Simulation summary

Ga₂Al₂NAs₃ (Amm2); PET-MAD-S 1.6+D3(BJ) (machine-learned potential); mean atomic volume 19 Å³ per atom